First-principles data

Q: What does r2SCAN+rVV10 give for one Al atom on unsupported monolayer h-BN with one missing B atom (at the saddle point for penetration through the sheet)?
A: The normal distance to the central plane of the 2D layer is 0.00 Å, the Bader partial charge of aluminum is 2.48 e, the Hirshfeld-partitioned spin magnetization on Al is 0.00 μ_B, the total spin magnetic moment is 0 μ_B, the closest Al–N distance is 1.70 Å and the energy required to deform the sheet is 0.66 eV.

Task: estimate the B2GP-PLYP-D3(BJ)//ωB97X-D3(BJ) result for the unimolecular gas-phase decomposition of Ru(CO)(N2) to Ru(N2) + CO (remark: not checked against measurements).
Answer: ΔE_diss(0 K) 2.36 eV

Q: What does r2SCAN+rVV10 give for a surface O atom (bonded to H and Si, and to B of the adsorbate; donating an H bond to O; 0.1 Å below the adsorbate-free surface's top heavy atom) beside intact adsorbed BF3 on α-quartz SiO2(0001) with a geminal silanol density of 9.7 nm⁻² (areal coverage of 0.70 per square nanometer)?
A: The bond length d(O-H) is 1.02 Å, the bond length d(O-Si) is 1.67 Å, the O–B bond length to the adsorbate is 1.62 Å and the H···acceptor distance of the hydrogen bond donated to O is 1.55 Å.

Task: estimate the r2SCAN + Boltzmann transport with a constant mean free path result for BaPd2Sb2 [P4/nmm, no. 129] (at the r2SCAN equilibrium geometry) (remark: this method missed its lab check; the bands' parts of the mean Hall coefficient nearly cancel, so unequal scattering could change even its sign; so anisotropic that a polycrystal's value can lie far from the mean).
Answer: initial slope dρ_H/dB of the ordinary Hall resistivity for B ∥ a at 295 K (negative if electron-like) 2.22 ×10⁻¹⁰ m³/C, R_H (ordinary, B → 0, B ∥ c, T = 295 K, negative if electron-like) -1.66 ×10⁻¹⁰ m³/C and direction-averaged ordinary low-field Hall coefficient R_H at 295 K (negative for electrons) 0.928 ×10⁻¹⁰ m³/C

Q: What does PBEsol (partly with r2SCAN force constants) + T-matrix and Boltzmann transport give for As incorporated on the P sublattice in zincblende aluminum phosphide [F-43m, no. 216] (electrically neutral) (remark: the same calculation in r2SCAN missed its lab check)?
A: The number density of defects degrading the 300 K lattice thermal conductivity by 10% is 1.2e+19 cm^-3 and the number density of defects degrading the 300 K lattice thermal conductivity by 50% is 2.2e+20 cm^-3.

Q: What does rev-vdW-DF2 give for chd adsorbed on Al-terminated RuAl(100) precovered with 9.3 Al per nm² (1.07 nm² cell, chd: 1,3-cyclohexadiene)?
A: The net Bader charge of the adsorbate is -1.32 e, the ΔΦ (after minus before adsorption) is -0.36 eV and the top harmonic vibrational frequency of the adsorbed species is 3048 cm⁻¹.

Task: estimate the LAK result for Hf2CuSb3 [P-4m2, no. 115] (at the r2SCAN equilibrium geometry).
Answer: ballistic conductance per unit area across the (001) plane 0.257 ×10¹⁵ S/m², ballistic conductance per unit area across the (100) plane 0.496 ×10¹⁵ S/m², ballistic conductance per unit area across the (110) plane 0.461 ×10¹⁵ S/m², ballistic conductance per unit area across the (101) plane 0.468 ×10¹⁵ S/m² and ballistic conductance per unit area across the (111) plane 0.451 ×10¹⁵ S/m²

Q: What does LAK on r2SCAN geometries give for the nearest metal to an H on metal at an O vacancy holding one H (charge +1) in amorphous Ga-Zn oxide (Ga:Zn = 1:5) (remark: such values missed their lab check; a learned potential made the glass; some sites include a lasting rearrangement of the glass)?
A: The arithmetic mean of the unsigned ⁶⁷Zn quadrupole couplings C_Q (eQV_zz/h) at 4 such zinc sites is 15.0 MHz, the smallest absolute ⁶⁷Zn quadrupole coupling constant C_Q among 4 sites occupied by Zn is 11.2 MHz, the ⁶⁷Zn C_Q magnitude (max of 4 Zn sites) is 17.4 MHz and the site-to-site variation in the absolute ⁶⁷Zn quadrupole coupling constant C_Q (1σ, 4 zinc sites) is 2.7 MHz.

Task: estimate the HSE06 result for F occupying the oxygen site in amorphous 5:1:3 In-Ga-Zn oxide (on a fourfold O site with Zn (1.90, 2.10 Å) and In (2.11, 2.15 Å) neighbors in the pristine host, Fermi energy at the conduction band edge, with respect to ½F2 and ½O2) (remark: a learned potential made the glass; not checked against measurements; one site in one model).
Answer: formation energy of the defect in the +1 charge state -1.23 eV and formation energy of the defect in the -1 charge state 1.56 eV

Q: What does r2SCAN+rVV10 give for a lone Na atom on free-standing graphene with a divacancy edge-decorated by one H per rim atom (4 rim atoms) (at the saddle point for penetration through the sheet) (remark: the spin state depends on the k-mesh)?
A: The Hirshfeld-partitioned spin magnetization on Na is 0.01 μ_B and the total spin magnetic moment is 0.99 μ_B.

Task: estimate the r2SCAN+rVV10 on r2SCAN geometries result for an extra Ga atom in organosilicate glass (SiCOH) with one methyl group to three Si (net charge +1, mean of the cells) (remark: not checked against measurements; the glass is a bond-switching model).
Answer: E_m (10 Å, from lowest-energy site) 0.52 eV

Q: What does HSE06 on r2SCAN geometries give for an O atom (bonded to 2 In and 1 Zn; to 2 In and 2 Zn without the defect; 3.73 Å from the defect) at interstitial H (charge +1; as a hydroxyl; nearest metals Zn at 2.5 Å, Zn at 2.6 Å, In at 2.7 Å, In at 3.0 Å and Zn at 3.3 Å) in amorphous InGaZnO_x (In/Ga/Zn molar ratio 5/1/6) (remark: such values missed their lab check; a learned potential made the glass)?
A: The nuclear quadrupole coupling constant C_Q of ¹⁷O is 4.64 MHz.

Task: estimate the rev-vdW-DF2 result for Sc5Si3 [P6_3/mcm, no. 193].
Answer: Δ_fH at T = 298 K within the harmonic approximation -0.789 eV atom⁻¹

Task: estimate the r2SCAN with a full core hole result for an O atom (neighbours Ga at 1.90 Å (which has 4 O), Zn at 2.04 Å (5 O), Zn at 2.12 Å (5 O), In at 2.17 Å (6 O)) in amorphous InGaZnO4 (defect-free, quenched sample 5, 1 eV broadening, energy scale calibrated to ZnO's measured peak) (remark: such values missed their lab check; a learned potential made the glass).
Answer: O K-edge XANES onset energy at σ = 0.25 Mb 532.24 eV, O K-edge absorption centroid position in the 528–548 eV window 538.48 eV, energy of the 1st of 3 peaks in the oxygen K-edge X-ray absorption spectrum 534.5 eV, photon energy of O K-edge absorption peak 2 of 3 537.6 eV and photon energy at the 3rd of 3 O K-edge absorption maxima 540.8 eV

Task: estimate the optB86b-vdW result for a bilayer of MoSSe (Se-Mo-S from the bottom) on MoSe2 midway between AbA BcB and AbA CaC stacking (sites labeled bottom to top, uppercase for anions and lowercase for cations, strained to the same lattice parameter) (remark: not checked against measurements; sensitive to the choice of valence shells).
Answer: ΔE_tot w.r.t. AbA BcB stacking 15.22 meV per unit cell and perpendicular distance between facing atomic planes of neighbouring layers 3.314 Å

Task: estimate the rev-vdW-DF2 result for substitutional Ta at a lattice site 4.6 Å below the stepped Ir(211) surface.
Answer: z(Ta) − z(top atoms of clean surface) -4.58 Å, shift of Ta from its lattice site 0.02 Å, r(Ta–nearest Ir) 2.72 Å, net charge on tantalum (Bader partitioning) 1.54 e and maximal displacement magnitude among host atoms 0.05 Å

Q: What does harmonic transition-state theory on RPBE//rev-vdW-DF2 give for the reaction MeCpH* → (MeCp)* + H* on Si-terminated PtSi(011) (axes b < a < c) (MeCpH: 1-methylcyclopentadiene)?
A: The log₁₀ of the forward rate constant k_f (s⁻¹) at 200 °C is 4.6, the log₁₀ of the forward rate constant k_f (s⁻¹) at 300 °C is 6.3, the log₁₀ of the forward rate constant k_f (s⁻¹) at 400 °C is 7.5, the log10 k_b (s⁻¹ per site, unit coverages) at 300 °C is 5.7 and the log₁₀ of the surface reaction probability per collision from the gas phase at 300 °C is -4.3.

Q: What does scalar-relativistic MP2 give for an isolated pair of neutral K and Re atoms (lowest electronic state found, relative to the separate atoms) (remark: not checked against measurements; lacks spin-orbit coupling, which matters here)?
A: The energy relative to the separated atoms at R = 1.6 Å is 11.72 eV, the energy relative to the separated atoms at R = 1.8 Å is 5.791 eV, the energy relative to the separated atoms at R = 2 Å is 3.437 eV and the energy relative to the separated atoms at R = 2.2 Å is 2.057 eV.

Task: estimate the harmonic transition-state theory on rev-vdW-DF2 result for the reaction MoOCl4* + B* → MoOCl3* + BCl* on Mo(321) (remark: this method missed its lab check on barriers; a much lower path may exist; only an estimate, as no saddle converged; further bonds break past the saddle).
Answer: log10 of the site-normalized forward rate constant in s⁻¹ at unit coverages, 200 °C -5.2, log10 of the site-normalized forward rate constant in s⁻¹ at unit coverages, 300 °C -2.1, log10 of the site-normalized forward rate constant in s⁻¹ at unit coverages, 400 °C 0.1 and log10 k_b (s⁻¹ per site, unit coverages) at 300 °C -10.1

Q: What does HSE06 on r2SCAN geometries give for the nearest metal to an H on metal at an O vacancy holding two H (charge 0) in amorphous In-Ga-Zn oxide (In:Ga:Zn = 1:1:2) (remark: such values missed their lab check, which had only other elements; a learned potential made the glass; some sites include a lasting rearrangement of the glass)?
A: The mean abs(C_Q) of ¹¹⁵In over 5 sites where the atom is In is 336 MHz, the min. absolute ¹¹⁵In QCC (C_Q, 5 In sites) is 202 MHz, the max. absolute ¹¹⁵In QCC (C_Q, 5 In sites) is 469 MHz and the site-to-site variation in the absolute ¹¹⁵In quadrupole coupling constant C_Q (1σ, 5 indium sites) is 98 MHz.

Q: What does DD-r2SCAN give for Mg incorporated on the Si sublattice in β-silicon carbide (ground-state configuration in each charge state) (remark: not checked against measurements)?
A: The one third of the trace of the isotropic elastic dipole tensor, Tr(P)/3, in the -2 charge state with the Fermi energy at the valence-band edge (positive if the defect expands the lattice) is 12.0 eV.

Task: estimate the LC-ωPBE-D3(BJ)/SMD//B3LYP-D4 result for the transformation of Si(OH)3(OGe(OH)3) into Si(OH)3(OP(O)(OH)2) by aqueous H3PO4 with release of Ge(OH)4 (pure water as a continuum only, non-dissociated solutes at 1 mol/L) (remark: checked against only a few measurements).
Answer: Gibbs free energy change for the reaction at 25 °C 2.3 kJ mol⁻¹

Q: What does r2SCAN+rVV10 give for the band of the antisymmetric N-H stretch of weakly hydrogen-bonded NH2 bonded to Hf and Si (one mode per cell) at the reacting site after the step N-H* + Hf(OMe)4 → N-Hf(OMe)3* + MeOH on (0001) face of beta-Si3N4 carrying 6.0 NH2 sites and 6.0 NH sites per nm² (supercell cross-section 1.5 nm²) (remark: such values missed their lab check in r2SCAN+rVV10; the product may have lower forms; rough for a hydrogen-bonded group)?
A: The anharmonic vibrational frequency in the Morse approximation is 3434 cm⁻¹.

Task: estimate the r2SCAN+rVV10//rev-vdW-DF2 result for the reaction SiCl3OC(CH3)(CHC(CH3)(O))* → SiCl2OC(CH3)(CHC(CH3)(O))* + Cl* on Si-terminated CoSi2(111) (remark: the same calculation in rev-vdW-DF2 missed its lab check; a lower, chelated state may have been missed).
Answer: energy barrier for the surface reaction from the adsorbed initial state 1.18 eV

Q: What does r²SCAN give for a Zn atom (bonded to 4 O; to 5 O without the defect; 2.45 Å from the defect) at an O vacancy holding one H (charge -1; as H on metal; the missing O was bonded to 1 In and 3 Zn; nearest metals Zn at 1.8 Å, Zn at 2.1 Å, In at 2.2 Å, Zn at 2.4 Å and Zn at 3.3 Å) in In-Zn-O in the amorphous phase (In:Zn at. ratio 1:1) (remark: not checked against measurements; a learned potential made the glass; it may ionize in a larger cell; metals trap two of the electrons, and in HSE06 such forms are almost never as stable as charge +1; without the cell's charged background, about 0.2 eV higher per unit of positive charge; with the core hole its sign may differ)?
A: The initial-state contribution to the Zn 1s binding energy shift from the average over Zn atoms in the defect-free film is 0.59 eV and the initial-state zinc 1s core-electron binding energy minus that of the same atom without the defect is 0.37 eV.

Q: What does r²SCAN give for wurtzite-structure GaN with 8.33% of its cation sites occupied by Sc (Ga44Sc4N48 SQS (one configuration), (0001) film strained biaxially by +1%, homogeneous +P to -P or reverse switching through the layered hexagonal structure) (remark: not checked against measurements)?
A: The polarisation switching barrier is 460.5 meV per formula unit and the ΔE(reversed − initial), same dopant site occupancy is 0.0 meV per formula unit.

Q: What does DD-PBE0 give for N on O's site in amorphous In-Ga oxide (In:Ga = 3:1) (remark: a learned potential made the glass; not checked against measurements, and a related check on crystals missed; a single hole may be bound too weakly)?
A: The standard deviation over sites of the effective correlation energy U is 0.54 eV.

Q: What does PBEsol ΔSCF on r2SCAN+rVV10 geometries give for a C atom (bonded to H and 2 C; one of 5 alike) of intact adsorbed PhSH on Ru(0001)-p(2×2)-O (θ = 1/4, hcp sites) (areal coverage of 0.99 per square nanometer) (remark: its lab check passed, but had no case like this; at best metastable, as a reacted form is lower)?
A: The binding energy E_b of the carbon 1s level with respect to the Fermi energy after calibration to one experimental line is 284.36 eV.

Q: What does r2SCAN+rVV10 give for a cluster of 5 Cu atoms on adsorbate-free Si(100) in the p(2×2) buckled-dimer reconstruction (most stable structure located, not reacted with the substrate) (remark: this method missed its lab check; an atom lies within the surface; rests on an intact structure that is metastable against reacting with the surface)?
A: The binding energy of one atom to the rest of the adsorbed cluster, relative to an isolated adatom (positive if bound) is 0.12 eV.

Task: estimate the RPBE + transition-state theory with r2SCAN vibrations result for RhSi [Pnma] (stoichiometric crystal) (remark: the same calculation in r2SCAN missed its lab check on diffusion in compounds; a lower path may exist).
Answer: E_a(Si, ∥ c, 300 °C) for net transport, non-tracer 3.14 eV, log10 D_Si (cm²/s) at 100 °C, ∥ c, net transport, not tracer -42.4, log10 D_Si (cm²/s) at 300 °C, ∥ c, net transport, not tracer -27.6 and log10 D_Si (cm²/s) at 400 °C, ∥ c, net transport, not tracer -23.5

Q: What does RPBE give for Si substituting for Al at the coincidence interface of RuAl(110) with Si-terminated 3C-SiC(111) (area per solute 1.64 nm², supercell with 13:20 surface cells, rotation angle 16.1°, in-plane strains in SiC of 0.8% and -1.3%) (remark: the same calculation in r2SCAN missed its lab check; an idealized interface, with no sites tried inside the SiC)?
A: The effect of solute on work of separation, per solute atom, Rice-Wang (positive = cohesion-enhancing, negative = embrittling), RuAl-side fracture surface carrying the solute is 0.06 eV.

Task: estimate the r2SCAN+rVV10 result for a freestanding HfO2 membrane with (011) faces and 8 cation layers, derived from the polar oIII polymorph (Pca2_1) (c as the polar axis, uptake of 1 HCl per surface in a 37 Å² cell) (remark: not checked against measurements; it may have no barrier to the lower form; sensitive to the arrangement of H; only metastable; the k-mesh can miss a band edge).
Answer: ionization energy I at the face with positive polarization charge 5.90 eV, ionization energy of the negative polar surface 8.23 eV, electron affinity χ of the positively poled surface 3.10 eV, electron affinity of the negative polar surface 5.42 eV and computed band-gap energy (counting any surface states) 2.80 eV